We ran HSE06 (partly with r2SCAN force constants) + T-matrix on C-site Sb (SbC) in 4H-silicon carbide (4H, hexagonal carbon site, neutral defect with 1 unpaired electron) (remark: not checked against measurements; leaves out scattering by the defect's spin or reorientation; from a small supercell, whose images affect the defect strongly) and found that its phonon-scattering resonance frequency f_res is 3.6 THz.